Simulation summary

Crystal	Space group	Case	Method	Remark	Result	expt.
V₂GaC	R3m	in the Ta₂GaC lattice	HSE	-	mean density of states in a window of roughly ±0.2 eV centred on E_F 0.561 states/eV per atom; average Fermi velocity 3.279 10⁵ m/s	-
AuO₂F₆	P1̄	external pressure of 3 GPa	r2SCAN+D3(BJ)	without LO-TO splitting	highest-frequency Γ mode without LO–TO splitting 1827 1/cm	-
LaFeGa₅	P4/mmm	in the ScFeGa₅ lattice	HSE	-	mean density of states in a window of roughly ±0.2 eV centred on E_F 0.299 states/eV per atom	-
Pb₄SSe₃	P4/mmm	-	GGA-PBEsol	-	volume 27.8 A^3/atom	-
BaSrPdAg	F4̄3m	-	r²SCAN	-	mean density of states in a window of roughly ±0.2 eV centred on E_F 0.560 states/eV per atom; average Fermi velocity 5.431 10⁵ m/s; Drude ħω_p (rms average over x, y and z) 4.139 eV; ρ_0λ averaged over transport directions 17.68 10⁻¹⁶ Ω m²	-
α-GeTe	-	+0.75% shear deformation between [0001] and [11̄00]	HISS+SOC	-	lowest optical phonon frequency at Γ (imaginary shown as negative) 121.4 1/cm	-
Sn₂PbGeSe₈	P2/m	-	SCAN+rVV10	-	calculated band gap E_g 0.00 eV	-
KRhSe₂	R3m	-	HISS+SOC	-	volume 22.7 A^3/atom	-
Sb3ScSe2S2Te2	Cm	-	r2SCAN+D3(BJ)+SOC	doubtful: it includes the strain energy of another functional's geometry	ΔE_f -0.68 eV per atom	-
GeSiCSn	P3m1	external pressure of 15 GPa	PBEsol+SOC	-	mean density of states in a window of roughly ±0.2 eV centred on E_F 0.066 states/eV per atom	-
ZrN	P6̄2m	-	GGA-PBEsol	-	ΔE_f -1.59 eV per atom	ZrN (Fm-3m): formation enthalpy -368.4 kJ/mol (298 K)
CuZnBi	F4̄3m	-	DFT-LDA	-	volume 19.3 A^3/atom	-
ScNi4Ga	Cmmm	-	HSE	-	calculated band gap E_g 0.00 eV	-
Cd₂Zn₃	P3̄m1	-	r2SCAN+SOC	-	mean density of states in a window of roughly ±0.2 eV centred on E_F 0.210 states/eV per atom	-
Pd₂Fe₇	P3̄1m	in the Co₂Fe₇ lattice	GGA-PBEsol	-	calculated band gap E_g 0.00 eV	-
ZnLa₂SiO₆	R3̄	-	SCAN0	-	calculated band gap E_g 6.85 eV	-